[DFT (LDA)] CdZnSnGeO6 (space group R3), neutral Ge vacancy, 40-atom cell, from the pure elements (remark: doubtful: it includes the strain energy of another functional's geometry): ΔEf = 9.96 eV